DFT results

| Formula | Case | Functional | Remark | avg. d(Cu–N_ring) [angstrom] | Mean Cu–O(water) bond distance [angstrom] | Number of hydrogen bonds donated to outer-sphere water molecules | n_HB accepted from outer-shell waters |
|---|---|---|---|---|---|---|---|
| [Cu(C₂H₂N₃)(H₂O)₂] in water | trigonal planar, singlet, ligand bound by 1 ring N; ligand, in any protonation state: 1,2,3-triazole | B3LYP-D4/C-PCM with 12 explicit outer waters | - | 1.923 | 2.126 | 4 | 6 |
| aqueous [Cu(CH2N5)(H2O)5]⁺ | octahedral, doublet, ligand bound by 1 ring N; ligand, in any protonation state: 5-aminotetrazolate | B3LYP-D4/C-PCM with 12 explicit outer waters | a structure keeps a stray imaginary mode | 1.991 | 2.208 | 9 | 5 |